First-principles data

We ran MACE-MPA-0+D3(BJ) (machine-learned potential) on Ca2Al7GaO14 in P1 and found that its bulk modulus B0 is 111 GPa.
When a V_Zn^0 center (site 3 of 3) in zinc orthotellurate in R3, #146 (40-atom cell) is calculated with r2SCAN, the average outward displacement of the defect's nearest neighbors is 0.147 Å and the maximum host-atom displacement Δr_max is 0.162 Å.